Formula; System; Functional; Remark; Result
non-crystalline Si3N4 with 4.3 surface NH2 and 4.3 surface NH per square nanometer; "tetrakis(dimethylamido)hafnium adsorbed on a full inhibitor layer of benzoic acid (bound by PhCOOH + NH2* → C7H5O2* + NH3; 4.3 per nm²), 1.16 nm² cell"; r2SCAN+rVV10; "not checked against measurements; one patch of a glass that a learned potential made; the slab has a lower form"; molecular adsorption energy (negative if bound) -0.76 eV
Ru (0001), bare; "reaction Ru(acac)3 → C15H20O6Ru* + H* (by C-H scission; Ru(acac)3 = tris(acetylacetonato)ruthenium) at a full inhibitor layer of bis(dimethylamino)dimethylsilane (bound by SiMe2(NMe2)2 → SiC6H17N2* + ½ H2; 1.9 per nm²), 1.57 nm² cell"; rev-vdW-DF2//r2SCAN+rVV10; not checked against measurements; "ΔE‡ relative to the separated reactants -0.04 eV; activation barrier from the adsorbed state 0.90 eV; ΔETS = ETS(with inhibitor) − ETS(without inhibitor), best site on each surface 2.85 eV; ΔE, separated reactants → adsorbed products -0.80 eV"
TiN(100) (clean surface); "reaction W(CO)6 → W(CO)5* + CO* at a full inhibitor layer of aniline (bound by aniline → C6H6N* + ½ H2; 4.5 per nm²), 1.78 nm² cell, gas at 10 Pa"; transition-state theory on optB88-vdW//r2SCAN+rVV10; "not checked against measurements; an unconfirmed saddle; its electronic state is in doubt; with estimated vibrations"; "activation energy for reaction out of the adsorbed state from the Arrhenius equation at 250 °C 2.22 eV; log10 of the surface reaction rate constant relative to the adsorbed state, k in s⁻¹, T = 250 °C -10.6; log10 of the site-normalized forward reaction rate in s⁻¹ at 250 °C, treating the reaction as irreversible -20.0"
amorphous HfO2 surface bearing 6.7 OH groups per nm²; "reaction Hf(NMe2)4 → HfC8H24N4(H)* (in which the surface's O-H bond parts, with what it took from the surface in brackets; Hf(NMe2)4 = tetrakis(dimethylamido)hafnium) at a full inhibitor layer of butyltrihydroxysilane (bound by Si(nBu)(OH)3 + OH* → SiC4H11O3* + H2O; 4.2 per nm²), 1.19 nm² cell, gas at 10 Pa"; transition-state theory on ωB97M-V//r2SCAN+rVV10; "not checked against measurements; from a constrained structure, not a true saddle; one patch of a glass that a learned potential made; the reference layer relaxed to a lower form; the top may be a constrained point on the way into the layer; with estimated vibrations"; log10 of the surface reaction rate constant relative to the adsorbed state, k in s⁻¹, T = 250 °C 1.5
amorphous SiO2 surface bearing 4.1 OH groups per nm²; "reaction [C8H17O3P]H* + HfCl4 → [C8H17O3P]HfCl3* + HCl at a full inhibitor layer of octylphosphonic acid (bound by OctPO3H2 + OH* → PC8H18O3* + H2O; 4.1 per nm²), less one molecule per cell,, 1.45 nm² cell, gas at 10 Pa"; transition-state theory on r2SCAN+rVV10; "not checked against measurements; a higher saddle may lie on the way; from a constrained structure, not a true saddle; one patch of a glass that a learned potential made; the products lie above the transition state; the reference layer relaxed to a lower form; the separated products may be too high; the slab has a lower form; with estimated vibrations"; "log10 of the net turnover frequency in s⁻¹ at 150 °C, neglecting competing reactions 3.2; log10 of the net turnover frequency in s⁻¹ at 250 °C, neglecting competing reactions 2.6; log10 of the net turnover frequency in s⁻¹ at 350 °C, neglecting competing reactions 2.2"
Si(100)-(2×1), with one Cl on each dimer atom; reaction Ru(tmm)(CO)3 → Ru(tmm)(CO)2* + CO (Ru(tmm)(CO)3 = tricarbonyl(trimethylenemethane)ruthenium), 1.18 nm² cell, gas at 10 Pa; transition-state theory on optB88-vdW//r2SCAN+rVV10; r2SCAN+rVV10 missed its lab check on sticking probabilities; "log10 of the net turnover frequency in s⁻¹ at 150 °C, neglecting competing reactions -14.7; log10 of the net turnover frequency in s⁻¹ at 250 °C, neglecting competing reactions -11.7; log10 of the net turnover frequency in s⁻¹ at 350 °C, neglecting competing reactions -9.6; log10 of the net turnover frequency in s⁻¹ at 450 °C, neglecting competing reactions -8.1"
W (110), bare; "reaction MoO2Cl2 → MoO2Cl* + Cl* at a full inhibitor layer of butanethiol (bound by BuSH → C4H9S* + ½ H2; 6.1 per nm²), less one molecule per cell,, 1.48 nm² cell"; optB88-vdW//r2SCAN+rVV10; "not checked against measurements; the inhibitors move aside, over an unknown barrier; the reference layer relaxed to a lower form"; ΔE, separated reactants → adsorbed products -3.52 eV
bare TiSi2(001) in the C54 phase; "reaction C5H4N* + H2O → pyridine + OH* at a full inhibitor layer of pyridine (bound by pyridine → C5H4N* + H*; 3.8 per nm²), 1.57 nm² cell"; r2SCAN+rVV10; the slab has a lower form; "atoms-in-molecules (AIM) charge of the reacting Si atom at the transition state -0.17 e; atoms-in-molecules (AIM) charge of the reacting C atom at the transition state -0.08 e; atoms-in-molecules (AIM) charge of the reacting N atom at the transition state -1.31 e; atoms-in-molecules (AIM) charge of the reacting O atom at the transition state -1.21 e; atoms-in-molecules (AIM) charge of the reacting H atom at the transition state 0.45 e"
clean amorphous Al2O3; reaction Ru(tmm)(CO)3 → Ru(tmm)(CO)2* + CO (Ru(tmm)(CO)3 = tricarbonyl(trimethylenemethane)ruthenium), 1.11 nm² cell; optB88-vdW//r2SCAN+rVV10; "r2SCAN+rVV10 missed its lab check on barriers; one patch of a glass that a learned potential made"; ΔE‡ relative to the separated reactants -0.12 eV
Co (0001), bare; reaction Ru(cymene)(chd) → Ru(cymene)* + chd* (Ru(cymene)(chd) = (1,3-cyclohexadiene)(p-cymene)ruthenium), 1.47 nm² cell; RPBE//r2SCAN+rVV10; r2SCAN+rVV10 missed its lab check on barriers; ΔE‡ relative to the separated reactants 2.12 eV
Cu (111), bare; "bis(ethylcyclopentadienyl)ruthenium adsorbed on a full inhibitor layer of butyltrihydroxysilane (bound by Si(nBu)(OH)3 → SiC4H11O3* + ½ H2; 5.4 per nm²), 1.48 nm² cell"; r2SCAN+rVV10; "not checked against measurements; the reference layer relaxed to a lower form"; molecular adsorption energy (negative if bound) -0.54 eV
distorted bare cubic TaN(100) surface; "reaction [C2H5O]* + HfCl4 → Cl* + [C2H5O]HfCl3 at a full inhibitor layer of ethanol (bound by EtOH → C2H5O* + ½ H2; 7.8 per nm²), less one molecule per cell,, 1.54 nm² cell"; r2SCAN+rVV10; "not checked against measurements; a higher saddle may lie on the way; an unconfirmed saddle; its electronic state is in doubt; the ideal slab's distortion is peculiar to this cell"; activation barrier from the adsorbed state 2.46 eV
amorphous MoO3 with 4.1 OH/nm² (model of the native oxide on Mo); "reaction [C6H6N]* + Ru(EtCp)2 → EtCp* + [C6H6N]Ru(EtCp) (Ru(EtCp)2 = bis(ethylcyclopentadienyl)ruthenium) at a full inhibitor layer of aniline (bound by aniline + OH* → C6H6N* + H2O; 2.7 per nm²), 1.46 nm² cell"; rev-vdW-DF2//r2SCAN+rVV10; "not checked against measurements; one patch of a glass that a learned potential made"; "ΔE, separated reactants → adsorbed products 1.07 eV; reaction energy to the fully separated products, referenced to the separated reactants 2.53 eV"
bare Mo(110); "reaction C4H11OSi* → CH3* + C3H8OSi* at a full inhibitor layer of methoxytrimethylsilane (bound by SiMe3(OMe) → SiC4H11O* + ½ H2; 2.6 per nm²), 1.54 nm² cell"; r2SCAN+rVV10; "this method missed its lab check on layers' densities and losses; a higher saddle may lie on the way; other bonds change too"; energy barrier 0.74 eV
hydroxylated (0001) surface of hexagonal La2O3 with 10.0 OH groups per nm²; "reaction O-H* + MoCl5 → O-MoCl4* + HCl at a full inhibitor layer of aniline (bound by aniline + OH* → C6H6N* + H2O; 3.3 per nm²), less one molecule per cell,, 1.20 nm² cell, gas at 10 Pa"; transition-state theory on rev-vdW-DF2//r2SCAN+rVV10; "not checked against measurements; from a constrained structure, not a true saddle; other bonds change too; the adsorbed precursor is ionized, so this holds only at about one per cell; the slab has a lower form; the surface has many forms, and lower ones may exist; the true top may be higher; with estimated vibrations"; "log10 of the net turnover frequency in s⁻¹ at 250 °C, neglecting competing reactions 4.1; log10 of the net turnover frequency in s⁻¹ at 400 °C, neglecting competing reactions 4.1; log10 of the net turnover frequency in s⁻¹ at 550 °C, neglecting competing reactions 4.0"
bare C54-TiSi2(001) versus amorphous SiO2 with 4.1 OH per nm²; initial uptake of dimethylbis(methylcyclopentadienyl)hafnium with no inhibitor, precursor at 10 Pa; transition-state theory on rev-vdW-DF2//r2SCAN+rVV10 (no better than guessing on published processes); "this method missed its lab check on sticking probabilities; first steps on ideal surfaces, not a film's selectivity; one patch of a glass that a learned potential made; the slab has a lower form; this approach missed its lab check on selectivity; uptake on TiSi2(001) may be too high"; "base-10 logarithm of the TiSi2(001)-to-SiO2 uptake rate ratio at 150 °C 1.4; base-10 logarithm of the TiSi2(001)-to-SiO2 uptake rate ratio at 250 °C 2.3; base-10 logarithm of the TiSi2(001)-to-SiO2 uptake rate ratio at 350 °C 2.6"
AlN(0001), with NH2 on three in four of the top Al atoms and NH3 on the rest, carrying the product of N-H* + MoO2(acac)2 → N-MoO(OH)(acac)2*; H2 adsorbed, 1.00 nm² cell, gas at 10 Pa; transition-state theory on rev-vdW-DF2//r2SCAN+rVV10; "not checked against measurements; the polar slab has an unscreened field; the precursor's own reaction is doubtful; the reference surface relaxed to a lower form"; lg θeq for molecular adsorption at 250 °C, with no reactions considered -7.7
wurtzite CoO(0001) with 5.7 bridging OH per nm² (a model of native cobalt oxide); "reaction Ru(tmm)(CO)3 → Ru(tmm)(CO)2* + CO (Ru(tmm)(CO)3 = tricarbonyl(trimethylenemethane)ruthenium) at a full inhibitor layer of butylphosphonic acid (bound by BuPO3H2 → PC4H10O3* + H*; 2.8 per nm²), less one molecule per cell,, 1.40 nm² cell"; r2SCAN+rVV10; an unconfirmed saddle; "r‡(Ru–O) for the reacting atoms 2.71 angstrom; r‡(Ru–C) for the reacting atoms 2.66 angstrom"